First-principles data

| Compound | Space group | System | Theory | Remark | Calculated band gap E_g [eV] |
|---|---|---|---|---|---|
| C10H6Ga2F4N4 | No. 12 | - | LDA | - | 3.74 |
| Ti3SnC2Se2 | No. 156 | pressurized to 2 GPa | N12 | - | 0.00 |
| GaHg2NaS4 | No. 1 | - | HSE06 | - | 1.65 |
| Cu2Ni5Ti | No. 139 | -0.8% (001) biaxial strain | r2SCAN | - | 0.00 |
| WVS3Se | No. 156 | - | HISS | - | 0.00 |
| Tl2GeI4 | No. 139 | lattice fixed to that of Cs2GeI4 | GW (G₀W₀@HSE06) | - | 1.63 |
| dicobalt carbide | No. 60 | - | HSE06 | - | 0.00 |
| Ga2Pt2ScMg | No. 164 | - | PBEsol | - | 0.00 |
| ZrFe2Sn | Fm-3m | on the lattice of ZrRu2Sn | SCAN | - | 0.00 |
| Cu3Mo13 | Amm2 | - | HSE06 | - | 0.00 |
| InPu2Si | No. 123 | - | HSE06 | not the ground state; doubtful: it relaxed to a cell whose proportions differ from the given one's by over 8% | 0.00 |
| Al8Ni2Rh4PtIr | No. 44 | -4.5% strain along [001], no Poisson relaxation | r2SCAN | - | 0.00 |
| Co4Ba4SiGe3 | No. 107 | (001) plane strained biaxially by +1%, remaining dimensions unchanged | r2SCAN | - | 0.00 |
| C6H6N4O2 | No. 2 | - | HSE06+D3 | - | 3.93 |
| sodium octafluorotantalate | No. 15 | pressurized to 8 GPa | evGW0@PBEsol | - | 10.18 |
| rhenium hexachloride | No. 162 | (0001) plane strained biaxially by +2%, remaining dimensions unchanged | PBEsol+SOC | - | 0.00 |
| tribromofluoromethane | No. 62 | - | r2SCAN+D3(BJ) | - | 3.61 |
| Ga5AlCu2Gd2 | No. 38 | - | HSE06 | - | 0.00 |
| CuAgSe6 | No. 12 | +1% (100) biaxial strain | r2SCAN+rVV10 | - | 0.00 |
| strontium peroxide | No. 62 | - | HSE06 | - | 4.36 |
| niobium monosulfide | No. 187 | +0.75% (0001) biaxial strain | optB88-vdW | - | 0.00 |
| Ga6SeTe8 | No. 156 | - | LDA | - | 0.00 |
| Rb3SbO4 | No. 44 | - | SCAN | - | 2.96 |
| C15H10O2 | No. 2 | pressurized to 0.5 GPa | HSE06+D3(BJ) | doubtful: the cell isn't fully relaxed | 2.47 |